First-principles data

DFT-r2SCAN gives GaAs (F-43m) with a substitutional sulfur concentration of 1.4×10²¹ cm⁻³ (6.25% of the arsenic sublattice) (periodic array of neutral dopants, at the undoped r2SCAN lattice, no spin-orbit coupling) (remark: not checked against measurements; the sampled k-points may miss some valleys) a Fermi level above the conduction band edge (undoped host with as many electrons in jellium) of 0.868 eV.
DFT-r2SCAN gives InGaZnO4:Ge (R3m, 11.1% substitution on the Zn site, [Ge] = 1.4×10²¹ cm⁻³) (crystal with Ga and Zn in separate layers, periodic array of neutral dopants, at the undoped r2SCAN lattice, no spin-orbit coupling) (remark: not checked against measurements) a Fermi level above the conduction band edge (undoped host with as many electrons in rigid bands) of 1.875 eV and a density of states at the Fermi level (undoped host with as many electrons in rigid bands) of 3.1e+21 per eV per cm³.
TASK on r²SCAN geometries predicts that the β polymorph of Ga2O3 (C2/m) with 6.3×10²⁰ fluorine atoms per cm³ in place of 1.11% of its oxygen atoms (periodic array of neutral dopants, site beside 3 Ga (1 of them tetrahedral), at the undoped r2SCAN lattice, site symmetry m, no spin-orbit coupling) (remark: not checked against measurements; another form is close in energy, and other methods may prefer it) has a Fermi level above the conduction band edge of 0.772 eV.
LAK on r²SCAN geometries gives SnO2:H (P42/mnm, 1.04% of O sites, [H] = 5.7×10²⁰ cm⁻³) (periodic array of neutral dopants, at the undoped r2SCAN lattice, no spin-orbit coupling) (remark: not checked against measurements) a Fermi level above the conduction band edge of 0.763 eV.
TASK on r²SCAN geometries gives the β polymorph of Ga2O3 (C2/m) with 6.3×10²⁰ germanium atoms per cm³ in place of 1.67% of its gallium atoms (periodic array of neutral dopants, site beside 4 O, at the undoped r2SCAN lattice, site symmetry m, no spin-orbit coupling) (remark: not checked against measurements; another form is close in energy, and other methods may prefer it) a Fermi level above the conduction band edge of 0.764 eV.
DFT-r2SCAN gives ZnO:B (P63mc, [B] = 1.2×10²¹ cm⁻³, 2.78% of Zn sites) (periodic array of neutral dopants, at the undoped r2SCAN lattice, no spin-orbit coupling) (remark: not checked against measurements) a Fermi level above the conduction band edge (undoped host with as many electrons in jellium) of 1.222 eV.
LAK on r²SCAN geometries gives Sb-doped SnO2 (P42/mnm, 4.17% of Sn sites substituted, 1.1×10²¹ cm⁻³) (periodic array of neutral dopants, at the undoped r2SCAN lattice, no spin-orbit coupling) (remark: not checked against measurements) a Fermi level above the conduction band edge (undoped host with as many electrons in jellium) of 1.253 eV.
DFT-r2SCAN predicts that Br-doped SnO2 (P42/mnm, 3.12% of O sites substituted, 1.7×10²¹ cm⁻³) (periodic array of neutral dopants, at the undoped r2SCAN lattice, site symmetry m, no spin-orbit coupling) (remark: not checked against measurements; another form is close in energy, and other methods may prefer it) has a Fermi level above the conduction band edge of 1.539 eV.